| Crystal | Symmetry | Functional | Result |
|---|---|---|---|
| ZnNiAs2O7 | P2_1/c | HSE06 | calculated smallest direct gap 4.25 eV |
| Na3NpPu3S8 | R-3m | r2SCAN+rVV10 | electron effective mass for density of states calculations 5.0 m_0; effective conduction band density of states (300 K) 2.8e+20 per cm³; energy of the next same-spin conduction band above the lowest conduction band 0.02 eV; separation between the spin-up and spin-down conduction band minima 0.35 eV; effective mass (holes) 11 m_0; effective hole mass for density of states calculations 8.5 m_0 |